Calculated properties

[r²SCAN+rVV10] Ti2MoGa2 (P4/mbm), Zn substituting for Ga, 1 in 12: substitution energy E_sub = 1.1 eV